crystal; case; method; remark; reacting Mo-N distance at the transition state [Å]; reacting F-Si distance at the transition state [Å]; reacting Mo-F distance at the transition state [Å]; reacting N-Si distance at the transition state [Å]
a-Si3N4 with 4.3 NH2/nm² and 4.3 NH/nm²; "reaction MoF6 → MoF5* + F* at a full inhibitor layer of acetic acid (bound by AcOH + NH2* → C2H3O2* + NH3; 4.3 per nm²), less one molecule per cell,, supercell area of 1.16 nm²"; r2SCAN+rVV10; "one patch of a glass that a learned potential made; the slab has a lower form"; 2.02; 1.80; 2.22; 2.13